DFT results

According to optB86b-vdW, Sr₃Ir in #62 has a magnetic moment of 0.00 μ_B/atom.
According to DFT-r2SCAN, GdYAl₄ in #216 has a magnetic moment of 1.31 μ_B/atom.
According to BEEF-vdW, Co₃S₄ (tricobalt tetrasulfide) in #227 has a magnetic moment of 0.00 μ_B/atom.
At the DFT-r2SCAN level, KErZnO₃ in #63 (remark: 4f moments left out) shows a magnetic moment of 0.00 μ_B/atom.
According to DFT-r2SCAN, BaBPO₅ (barium borophosphate) in #154 has a magnetic moment of 0.00 μ_B/atom.
According to DFT-HSE06, Cu₂HgGeTeS₃ in #8 has a magnetic moment of 0.00 μ_B/atom.
According to HSE06+D3, MgZnC₈O₈N₁₂H₂₀Cl₄ in #2 has a magnetic moment of 0.00 μ_B/atom.
According to DFT-r2SCAN, LiBa₇W₈O₃₂ in #82 (remark: the magnetic order is undecided) has a magnetic moment of 0.02 μ_B/atom.
According to DFT-r2SCAN, Rh₂InGa in #123 has a magnetic moment of 0.00 μ_B/atom.
At the r2SCAN+rVV10 level, Ag3VS4 in P-43m shows a magnetic moment of 0.00 μ_B/atom.
At the HSEsol level, Ca₈Y₇Bi₈RhSe₃₂ in #12 shows a magnetic moment of 0.00 μ_B/atom.
At the r2SCAN+rVV10 level, In2Se in P-3m1 shows a magnetic moment of 0.00 μ_B/atom.
According to DFT-r2SCAN, Sc₁₅MoC₈ in #156 has a magnetic moment of 0.07 μ_B/atom.
At the DFT-r2SCAN level, Nd₂NiRuO₆ in #14 (remark: 4f moments left out) shows a magnetic moment of 0.00 μ_B/atom.
According to DFT-r2SCAN, BaGe₇N₁₀ in #7 has a magnetic moment of 0.00 μ_B/atom.
At the DFT-r2SCAN level, SrGeSe₂ in #26 shows a magnetic moment of 0.00 μ_B/atom.